DFT results

HSE06-D3(BJ)//r²SCAN+rVV10 gives the etch step (*Si)2(*SiCl)SiCl → the surface without it + SiCl2(g) (SiCl2 leaving, with its neighbour's Cl; biaxially strained by -2%) on (2×1)-reconstructed Si(100) surface with each dimer atom capped by a single Cl (1.14 nm² surface cell) (remark: r2SCAN+rVV10 missed its lab check on barriers; for the first to leave a perfect terrace; the product is barely a minimum) an E(TS) − E(adsorbed products) of -0.01 eV.